Formula; Space group; System; Functional; Remark; Result
F at the Σ11 (113)[11̄0] STGB of Al (fcc); -; 1.08 solutes per nm² of boundary; DFT (PBEsol); the same calculation in r2SCAN missed its lab check; segregation energy from its most stable site in bulk Al (negative if bound) (most stable site) -0.43 eV
Zn/W co-substituted wurtzite GaN with cation-site fractions of 37.5% Zn and 12.5% W; -; zero external stress, single Ga₂₄Zn₁₈W₆N₄₈ SQS cell, concerted ferroelectric switching via layered hexagonal geometry; r2SCAN meta-GGA; "not checked against measurements; a structure has almost no gap, so the k-mesh may be too coarse; an electronic state is unsure"; "switching barrier 227.8 meV per formula unit; energy of the reversed state relative to the start, with the dopants left in place 12.0 meV per formula unit"
zinc-blende GaAs; F-43m; Te on As's site next to a vacancy of Ga, charge -1, spin 1/2, about Cs symmetry, nucleus: As with 3 Ga at 2.45 Å, with the most spin; HSE06 hybrid DFT; "sensitive to the k-mesh; the isotropic part lacks core polarization; in a test radical the isotropic part was over 25% off the all-electron value"; "isotropic ⁷⁵As hyperfine coupling a 361 MHz; axial ⁷⁵As hyperfine coupling b (A∥ = a + 2b) 161 MHz"
gaseous CF3OCF3; -; name: bis(trifluoromethyl) ether; G0W0@ωB97X-D3(BJ)//ωB97X-D3(BJ); not checked against measurements; "binding energy of occupied level 9 (counted from the highest, with levels of like energy grouped) 21.4 eV; binding energy of occupied level 10 (counted from the highest, with levels of like energy grouped) 22.0 eV; binding energy of occupied level 11 (counted from the highest, with levels of like energy grouped) 22.7 eV; binding energy of occupied level 12 (counted from the highest, with levels of like energy grouped) 24.0 eV; binding energy of occupied level 13 (counted from the highest, with levels of like energy grouped) 26.1 eV; binding energy of occupied level 14 (counted from the highest, with levels of like energy grouped) 34.7 eV"
α-phase Al₂O₃(0001), bare; -; one impact of a neutral 50 eV Ar atom, incident along the normal, aimed at a point 0.1 Å from the highest Al atom, on a line that passes 0.10 Å from Al at the top and 1.61 Å from O 0.1 Å below the top, slab at 0 K, depths below the host's highest atom, negative above it; r2SCAN molecular dynamics; one trajectory, not a mean; "depth of the projectile (at 52.3 fs) -1.15 Å; depth of the projectile (at 75.3 fs) -1.79 Å; depth of the projectile (at 94.5 fs) -2.44 Å; depth of the projectile (at 112.3 fs) -3.05 Å; depth of the projectile (at 129.6 fs) -3.65 Å"
the reaction AlH(CH3)2* → AlH(CH3)* + CH3* on Al-terminated Al3Ta(110) precovered with 5.7 I per nm²; -; 1.4 nm² cell; harmonic transition-state theory on r2SCAN+rVV10//rev-vdW-DF2; "the same calculation in rev-vdW-DF2 missed its lab check on clean surfaces' barriers; an adsorbed state may be short-lived; the layer rearranges into a higher form than its reference, and a lower one may exist; only an estimate, as no saddle converged; further bonds break past the saddle"; "log10 of the forward rate constant in s⁻¹ (200 °C) 8.8; log10 of the forward rate constant in s⁻¹ (300 °C) 9.2; log10 of the forward rate constant in s⁻¹ (400 °C) 9.5"
the gas-phase protolysis MnCp2 + HCl → MnCpCl + CpH; -; -; PW6B95-D3(BJ)//ωB97X-D3(BJ); "the same calculation in ωB97M-V missed its lab check on transition metals' reaction enthalpies; a ground state's spin is unsure"; reaction enthalpy at 298 K -47.6 kJ/mol
gas-phase ion-pair formation e⁻ + PdCp(allyl) → PdCp⁺ + allyl⁻ + e⁻; -; -; CCSD(T)//ωB97X-D3(BJ); not checked against measurements; thermochemical threshold energy at 0 K 9.77 eV
monoclinic ZrO2; P21/c; Hf on Zr's site next to N on O's site, charge 0, spin 1/2, on the O site with 3 Zr at a mean 2.09 Å, about C1 symmetry, nucleus: Hf with 6 O at 2.04 to 2.24 Å and 1 N at 2.11 Å, part of the defect, 2.11 Å from the atom with the most spin; DD-PBE0 on HSE06 geometries; "this charge is never the stable one; the isotropic part lacks core polarization"; "isotropic ¹⁷⁷Hf hyperfine coupling a -23.2 MHz; axial ¹⁷⁷Hf hyperfine coupling b (A∥ = a + 2b) -0.83 MHz"
fluorinated anatase TiO₂(101) at 10.3 F/nm²; -; ligand transfer F* + AlCl(CH3)2 → CH3* + AlFCl(CH3), which hands CH3 to a top Ti atom (originally bonded to 4 O and 2 F), simulation cell with a 1.16 nm² cross-section parallel to the surface; rev-vdW-DF2//r2SCAN+rVV10; not checked against measurements; "energy of the most strongly bound state found (relative to the separated reactants) -0.69 eV; reaction energy (from the most strongly bound state found to the separated products) 0.72 eV"
clean AlN(11-20); -; "reaction C3H8(g) → CH(CH3)2* + H* (dissociative adsorption; CH(CH3)2 goes to the Al atom and H to the N atom) at two bonded surface atoms (bare Al and bare N), 1.07 nm² cell"; r2SCAN+rVV10; -; "C-Al distance at the transition state (a bond that the reaction forms) 2.16 Å; H-N distance at the transition state (a bond that the reaction forms) 1.32 Å; C-H distance at the transition state (a bond that the reaction breaks) 1.49 Å; lower bound on the transition state's imaginary frequency 1445 cm-1"
the gas-phase ligand exchange Ir(hfac)(CO)2 + AlCl3 → IrCl(CO)2 + Al(hfac)Cl2; -; hfac: hexafluoroacetylacetonate; PW6B95-D3(BJ)//ωB97X-D3(BJ); not checked against measurements; transition-state enthalpy at 298 K (relative to the separated reactants, singlet path, step 1 of 2) -48.3 kJ/mol
N_O defect near the interface between amorphous HfO₂ and the amorphous In₃GaZn₂O₈ beneath it; -; 0.5 Å into the amorphous In3GaZn2O8 from interface 1, at a site bonded to 1 Ga + 1 Hf + 1 Zn, Fermi level at the VBM of amorphous In3GaZn2O8, against N2 molecules and O2 molecules; r2SCAN meta-GGA; "one site in one model; includes a wider rearrangement of the stack; not checked against measurements"; formation energy (charge -1) 5.85 eV
the aqueous cleavage of the Si-O bond of SiF3-OSiH3 (a cluster model of SiO2) by OH⁻; -; 1 further explicit water, etchant at 1 mol/L, associative path; LC-ωPBE-D3(BJ)/SMD//B3LYP-D4; "this method missed its lab check; the change with temperature is unreliable; with so few waters the barrier may be far off"; log10 of the Eyring rate per bond in s⁻¹ (80 °C, 1 mol/L of etchant) -0.5
aqueous equilibrium [B(OH)₄]⁻ + C₆H₈O₇ ⇌ [B(C₆H₅O₇)(OH)]⁻ + 3 H₂O; -; ligand, in any protonation state: citrate; r2SCAN-D4/SMD//B3LYP-D4 with 12 explicit outer waters; not checked against measurements, and ωB97M-V/SMD's mean absolute error on binding constants is 2.5 log units; log10 of the equilibrium constant at 25 °C 5.1
gallium zinc oxide (amorphous, 1 Ga per 2 Zn); -; "Zn atom (bonded to 4 O; 3.74 Å from the defect) at an O vacancy (charge 0; the missing O was bonded to 1 Ga and 2 Zn; nearest metals Ga at 1.5 Å, Zn at 1.5 Å, Zn at 2.1 Å, Ga at 3.2 Å and Zn at 3.4 Å)"; HSE06 on r2SCAN geometries; "such values missed their lab check; a learned potential made the glass"; quadrupole coupling C_Q of ⁶⁷Zn 29.1 MHz
initially bare Cu(111), then modified (added F: 6.1 per nm²); -; recoil ejection of F from the surface, kick along the outward normal to the F atom, which has 3 F-Cu bonds to the surface and is outermost, 0.66 nm² cell at 0 K, one trajectory after a recoil of 4.32 eV; r2SCAN molecular dynamics; -; "magnetic moment within the F's atomic spheres (at 8.32 fs) 0.00 μB; magnetic moment within the F's atomic spheres (at 18.15 fs) 0.00 μB; magnetic moment within the F's atomic spheres (at 28.29 fs) 0.00 μB; magnetic moment within the F's atomic spheres (at 43.67 fs) 0.44 μB; magnetic moment within the F's atomic spheres (at 62.07 fs) 0.53 μB"
Ti-doped polar orthorhombic Hf₀.₇₅Zr₀.₂₅O₂ (Pca2₁) with Ti on 3.12% of cation sites; -; zero stress, single Hf₂₃Zr₈TiO₆₄ SQS, single domain, axis 1 ∥ long axis, axis 3 ∥ P (fluorite reference); r2SCAN meta-GGA; not checked against measurements; "elastic constant C11 350 GPa; elastic constant C22 402 GPa; elastic constant C33 396 GPa; elastic constant C23 125 GPa; elastic constant C13 95 GPa; elastic constant C12 129 GPa"
NiSi2; Fm-3m; Pt on Si's site, rich limits set by the pure elements or spontaneous vacancies, ignoring other compounds; optB86b-vdW on r2SCAN geometries; "not checked against measurements; may not be converged with the cell's size"; "solution energy (Ni-rich, Pt from bulk Pt) -1.46 eV; solution energy (Si-rich, Pt from bulk Pt) -0.97 eV"
zinc blende Ge₀.₅Si₀.₅; -; platinum at an interstitial site, ordered model, charge q = 0; r2SCAN + T-matrix and Boltzmann transport; "this method missed its lab check; may not be converged in the phonon mesh; the real, disordered material conducts heat much less well; rough, as an atom is too loosely held to be harmonic"; "threshold defect concentration (lowering the lattice thermal conductivity at 300 K by 10%) 5.5e+17 cm⁻³; threshold defect concentration (lowering the lattice thermal conductivity at 300 K by 50%) 1.5e+19 cm⁻³"
gallium zinc oxide (amorphous, 1 Ga per 5 Zn); -; "Zn atom (bonded to 4 O; 2.96 Å from the defect) at an O vacancy holding one H (charge -1; as H on metal; the missing O was bonded to 4 Zn; nearest metals Zn at 1.6 Å, Zn at 1.7 Å, Zn at 1.7 Å, Zn at 2.2 Å and Zn at 3.5 Å)"; LAK on r2SCAN geometries; "such values missed their lab check; a learned potential made the glass; metals trap two of the electrons, and in HSE06 such forms are almost never as stable as charge +1"; quadrupole coupling C_Q of ⁶⁷Zn 32.5 MHz
the reaction CN* → C* + N* on Al/Cu-terminated θ-CuAl2(101); -; -; rev-vdW-DF2; "not checked against measurements; the surface itself rearranges"; reaction energy (each species adsorbed separately) -0.63 eV
O-vacancy–H complex near the SiO₂/Si₀.₇₅Ge₀.₂₅(110) interface (Si₀.₇₅Ge₀.₂₅ strained to Si); -; 0.3 angstroms inside the SiO₂ (amorphous) from interface 1; HISS; "one site in one model; the same calculation in HSE06 missed its lab check"; "transition level above valence band of Si0.75Ge0.25 (+1/0) 0.56 eV; transition level above valence band of Si0.75Ge0.25 (0/-1) 1.14 eV"
V₂N; P3̄1m, #162; gold incorporated on the nitrogen sublattice, lowest-energy inequivalent site; r2SCAN meta-GGA; not checked against measurements; solution energy (against bulk Au and N2) 8.08 eV
an extra Br atom in amorphous Ta2N; -; in one cell, at the highest saddle of the easiest endless path, with nearby atoms Ta 2.53, Ta 2.59, Ta 2.61, Ta 2.64, Ta 2.72, Ta 2.78, Ta 2.84 Å away, without zero-point energy; RPBE on rescaled r2SCAN geometries; "not checked against measurements; a cell of the glass isn't fully settled; the settled glass's own saddles weren't calculated, which makes the barrier unsure; a most stable site has a host atom moved to another place, and a lower one may have been missed; for H in metallic glasses such barriers are mostly above the measured ones; a learned potential made the glass"; activation energy of diffusion 3.39 eV
NH₂/NH-terminated β-Si₃N₄(0001) (6.0 and 6.0 nm⁻², respectively); -; etch step (*N)2(*NH)SiF + HF(g) + HF(g) → (*N)(*NH)SiF2 + *NH + HF(g) (HF breaking the Si-N back bond (to *N), with a second HF as the proton's relay), simulation cell with a 1.50 nm² cross-section parallel to the surface; r2SCAN+rVV10; not checked against measurements; "reaction energy (from the separated reactants to the separated products) 0.01 eV; reaction energy (from the separated reactants to the separated products, at the best site found) -0.34 eV; reaction energy (from the separated reactants to the adsorbed products, before desorption) -0.35 eV"
a-Ru₃₀Si₄₅O₂₅; -; quenched from the melt; DFT (PBEsol); "its elements have begun to separate, so it may depend on the cell's size; a learned potential made the glass"; density 5.71 g/cm³
the aqueous cleavage of the Si-O bond of Si(OSiH3)(OH)2-OSiH3 (a cluster model of SiO2) by OH⁻; -; 2 further explicit waters, etchant at 1 mol/L, associative path; r2SCAN-D4/SMD//B3LYP-D4; this method missed its lab check; "Gibbs energy barrier at 25 °C (largest rise from the reactants or any minimum reached first) 54.7 kJ/mol; log10 of the Eyring rate per bond in s⁻¹ (25 °C, 1 mol/L of etchant) 3.2"
gaseous Fe(hfac)2; -; from the crystal with space group C2/c, 4 formula units per primitive cell, an ordered model of a disordered crystal; r2SCAN on an unrelaxed geometry taken from a crystal; -; "energy of the S = 1 state relative to the S = 2 state 121 kJ/mol; energy of the S = 0 state relative to the S = 2 state 255 kJ/mol"
the reaction Pt(CH3)2(CO)2(g) + 3 O3(g) → Pt(s) + 5/2 CO2(g) + 3 O2(g) + 3/2 CH4(g); -; -; r2SCAN+rVV10//rev-vdW-DF2; this method missed its lab check, putting depositions too far uphill; "electronic reaction energy -14.06 eV; reaction free energy with each gas at 1 bar (200 °C) -15.62 eV; reaction free energy with each gas at 1 bar (300 °C) -15.95 eV; reaction free energy with each gas at 1 bar (400 °C) -16.28 eV"
monoclinic HfO2; P21/c; Ba on Hf's site next to interstitial F, in its lowest form at each charge; HSE06 hybrid DFT; not checked against measurements; "relaxation volume (charge -1, Fermi level at the valence band top) 18.5 Å³; relaxation volume (charge -1, Fermi level at the conduction band bottom) 18.4 Å³; slope of the formation energy with tensile biaxial strain in the (001) plane (charge -1, Fermi level at the valence band top) -470 meV/%; slope of the formation energy with tensile strain under uniaxial stress along [100] (charge -1, Fermi level at the valence band top) -126 meV/%"
gallium zinc oxide (amorphous, 1 Ga per 1 Zn); -; "Ga atom (with a share of the trapped electrons; neighbours O at 1.87, 1.89 and 2.07 Å; nearest metal Ga at 2.54 Å; 4.54 Å from the defect) at interstitial H (charge -1; as a hydroxyl; nearest metals Ga at 2.4 Å, Ga at 2.6 Å, Zn at 2.7 Å, Ga at 2.8 Å and Ga at 2.8 Å)"; r2SCAN meta-GGA; "a learned potential made the glass; metals trap two of the electrons"; gain of s electrons in the atom's sphere (relative to the same atom without the defect) 0.12